| Crystal | Symmetry | Theory | Result |
|---|---|---|---|
| cubic InPd₆NaO₈ | Pm3̄ | r²SCAN | per-atom electron population of the occupied O(2p) states 4.9; occupied O 2p band center relative to the Fermi level -5.12 eV |
| tetragonal Ga₄Mg₈Sr | I4/mmm | r²SCAN | absorptive part of the interband relative permittivity at 0.5 eV 97; absorptive part of the interband relative permittivity at 0.75 eV 57; absorptive part of the interband relative permittivity at 1 eV 49; absorptive part of the interband relative permittivity at 1.25 eV 42; absorptive part of the interband relative permittivity at 1.5 eV 37; absorptive part of the interband relative permittivity at 2 eV 21 |
| monoclinic TlNa₂RbI₄ | P2/m | r2SCAN+rVV10 shifted to the HSE06 gap | direct absorption onset at α = 1 μm⁻¹ 4.09 eV; calculated absorption onset relative to the band gap 0.20 eV; direct absorption onset at α = 10 μm⁻¹ 4.47 eV; linear absorption coefficient (direct transitions, 589 nm) 0.00 per μm; ideal solar cell efficiency for a 0.5 μm thick absorber with direct absorption only 0.0 % |
| orthorhombic SbCl₃ | Pnma | r2SCAN+rVV10 | per-atom electron population of the occupied Sb(5s) states 1.9; occupied Sb 5s band centre relative to the VBM -6.86 eV; per-atom electron population of the occupied Sb(5p) states 2.0; per-atom electron population of the occupied Cl(3p) states 5.4; occupied Cl 3p band centre relative to the VBM -1.77 eV |